loss of one H atom from adsorbed CHOH to the Al/Ru-terminated RuAl(110) surface, leaving COH* and H* by harmonic transition-state theory on RPBE//rev-vdW-DF2 (remark: the saddle is mainly another motion than the bond's breaking) → log10 of the forward rate constant in s⁻¹ (200 °C) 11.0, log10 of the forward rate constant in s⁻¹ (300 °C) 11.4, log10 of the forward rate constant in s⁻¹ (400 °C) 11.7, log10 of the backward rate constant in s⁻¹ (300 °C, per site at unit coverages) 3.3
reaction MoO2(acac)2* + H* → MoO2(acac)* + Hacac* on Mo(321), Hacac: acetylacetone (enol), acac: acetylacetonate by harmonic transition-state theory on rev-vdW-DF2 (remark: this method missed its lab check on barriers; a lower path, on which other bonds change too, may exist; the barrier may be far too high, as the path may not begin at the reactant's lowest pose; only an estimate, as no saddle converged) → log10 of the forward rate constant in s⁻¹ (200 °C, per site at unit coverages) -8.9, log10 of the forward rate constant in s⁻¹ (300 °C, per site at unit coverages) -5.0, log10 of the forward rate constant in s⁻¹ (400 °C, per site at unit coverages) -2.3, log10 of the backward rate constant in s⁻¹ (300 °C, per site at unit coverages) -8.9
NH3* → NH2* + H* on Ir(111) precovered with 7.8 Cl/nm², in-plane cell area 1.03 nm² by harmonic transition-state theory on rev-vdW-DF2 (remark: this method missed its lab check on clean surfaces' barriers; the layer rearranges into a higher form than its reference, and a lower one may exist; the search may have missed a lower arrangement of the layer) → log10 of the forward rate constant in s⁻¹ (200 °C) -5.9, log10 of the forward rate constant in s⁻¹ (300 °C) -2.5, log10 of the forward rate constant in s⁻¹ (400 °C) -0.1, log10 of the backward rate constant in s⁻¹ (300 °C, per site at unit coverages) 9.5, log10 of the reaction probability per collision from the gas (300 °C, if the layer doesn't block it) -6.3
elementary step Rh(CH2CHCH2)(CO)2* + O* → Rh(CH2CHCH)(CO)2* + OH* on Rh(100) by harmonic transition-state theory on RPBE//rev-vdW-DF2 → log10 of the forward rate constant in s⁻¹ (200 °C, per site at unit coverages) 4.5, log10 of the forward rate constant in s⁻¹ (300 °C, per site at unit coverages) 5.9, log10 of the forward rate constant in s⁻¹ (400 °C, per site at unit coverages) 6.8, log10 of the backward rate constant in s⁻¹ (300 °C, per site at unit coverages) 3.1
CF3C(O)CHC(CF)O* → CF2C(O)CHC(CF)O* + F* on Al/Cu-terminated η2-CuAl(001) (axes b < c < a) by harmonic transition-state theory on rev-vdW-DF2 (remark: this method missed its lab check on barriers) → log10 of the forward rate constant in s⁻¹ (200 °C) 10.1, log10 of the forward rate constant in s⁻¹ (300 °C) 10.5, log10 of the forward rate constant in s⁻¹ (400 °C) 10.8, log10 of the backward rate constant in s⁻¹ (300 °C, per site at unit coverages) -3.3
reaction Ru(Me-amd)2(CO)2* → Ru(CH3NC(CH3)NCH2)(Me-amd)(CO)2* + H* on Ru(0001) precovered with 15.7 Zn per nm², 1.59 nm² cell, Me-amd: N,N'-dimethylacetamidinate by harmonic transition-state theory on RPBE//rev-vdW-DF2 (remark: may be too fast, as any rise to the separated fragments isn't counted; the reactant is unbound in this method, so this means little) → log10 of the forward rate constant in s⁻¹ (200 °C) -1.3, log10 of the forward rate constant in s⁻¹ (300 °C) 1.1, log10 of the forward rate constant in s⁻¹ (400 °C) 2.8
the reaction Al(N(CH3)2)2Cl* → Al(N(CH3)2)2* + Cl* on Al-terminated D023-ZrAl3(110) by harmonic transition-state theory on r2SCAN+rVV10//rev-vdW-DF2 (remark: the same calculation in rev-vdW-DF2 missed its lab check on barriers) → log10 of the forward rate constant in s⁻¹ (200 °C) 9.2, log10 of the forward rate constant in s⁻¹ (300 °C) 9.9, log10 of the forward rate constant in s⁻¹ (400 °C) 10.3, log10 of the backward rate constant in s⁻¹ (300 °C, per site at unit coverages) 10.2, log10 of the reaction probability per collision from the gas (300 °C) 0.0
reaction Ni(tmeda)Cl2* + Al(CH3)2Cl* → Ni(tmeda)Cl* + Al(CH3)2Cl2* on Al-terminated NiAl(100), tmeda: tetramethylethylenediamine by harmonic transition-state theory on RPBE//rev-vdW-DF2 (remark: the barrier may be far too high, as the path may not begin at the reactant's lowest pose) → log10 of the forward rate constant in s⁻¹ (200 °C, per site at unit coverages) 0.3, log10 of the forward rate constant in s⁻¹ (300 °C, per site at unit coverages) 2.6, log10 of the forward rate constant in s⁻¹ (400 °C, per site at unit coverages) 4.3, log10 of the backward rate constant in s⁻¹ (300 °C, per site at unit coverages) 1.2
reaction HfH(cyclo[CCHCHCHCH])Cp(NH)* → Hf(cyclo[CCHCHCHCH])Cp(NH)* + H* on Hf/N-terminated HfN(100) by harmonic transition-state theory on RPBE//rev-vdW-DF2 → log10 of the forward rate constant in s⁻¹ (200 °C) 5.4, log10 of the forward rate constant in s⁻¹ (300 °C) 6.8, log10 of the forward rate constant in s⁻¹ (400 °C) 7.7, log10 of the backward rate constant in s⁻¹ (300 °C, per site at unit coverages) 10.9
dissociation of adsorbed C2H5 into adsorbed C2H4 and H on Mo/Si-terminated tetragonal MoSi2(110) by harmonic transition-state theory on optB88-vdW//rev-vdW-DF2 (remark: the same calculation in rev-vdW-DF2 missed its lab check on barriers) → log10 of the forward rate constant in s⁻¹ (200 °C) 6.3, log10 of the forward rate constant in s⁻¹ (300 °C) 7.5, log10 of the forward rate constant in s⁻¹ (400 °C) 8.2, log10 of the backward rate constant in s⁻¹ (300 °C, per site at unit coverages) 6.5
reaction CH2NH* → CH2* + NH* on Al/Cu-terminated θ-CuAl2(101) by harmonic transition-state theory on optB88-vdW//rev-vdW-DF2 (remark: the same calculation in rev-vdW-DF2 missed its lab check on barriers) → log10 of the forward rate constant in s⁻¹ (200 °C) -0.2, log10 of the forward rate constant in s⁻¹ (300 °C) 2.3, log10 of the forward rate constant in s⁻¹ (400 °C) 3.9, log10 of the backward rate constant in s⁻¹ (300 °C, per site at unit coverages) -2.1, log10 of the reaction probability per collision from the gas (300 °C) -1.2
surface reaction SiH2I2* → SiH2I* + I* on silicon-terminated CoSi2(111) precovered with 1.3 iPr-amd/nm², 1.49 nm² cell, iPr-amd: N,N'-diisopropylacetamidinate by harmonic transition-state theory on RPBE//rev-vdW-DF2 (remark: the reactant is unbound in this method, so this means little) → log10 of the forward rate constant in s⁻¹ (200 °C) -3.3, log10 of the forward rate constant in s⁻¹ (300 °C) -0.6, log10 of the forward rate constant in s⁻¹ (400 °C) 1.2
reaction Ni(iPr-dad)2* → Ni(CH3CH(CH3)NCHCHNC(CH3)CH3)(iPr-dad)* + H* on Ni/Si-terminated NiSi(111) precovered with 3.9 Cl per nm², 1.54 nm² cell, iPr-dad: 1,4-diisopropyl-1,4-diazabutadiene by harmonic transition-state theory on rev-vdW-DF2 (remark: this method missed its lab check on clean surfaces' barriers; includes a transfer of charge that depends on the cell, and is probably overstated; the layer rearranges into a higher form than its reference, and a lower one may exist; the search may have missed a lower arrangement of the layer; may be too fast, as any rise to the separated fragments isn't counted) → log10 of the forward rate constant in s⁻¹ (200 °C) 6.8, log10 of the forward rate constant in s⁻¹ (300 °C) 7.6, log10 of the forward rate constant in s⁻¹ (400 °C) 8.2